{"formula": "rutile hafnium(IV) oxide", "xc": "WC", "lowest optical phonon at the zone centre (negative if imaginary) [cm⁻¹]": 94.69}